{"compound": "oxygen vacancy in amorphous InGaZnO4 (cooling rate 270 K/ps)", "system": "model 3 (168 atoms/cell)", "method": "HSE06 (relaxed in HSE06)", "remark": "a learned potential made the glass; not checked against measurements; the RPA puts such levels lower in energy", "+2/0 transition level depth below the conduction band edge, from the global-minimum site of each charge state [eV]": 0.18}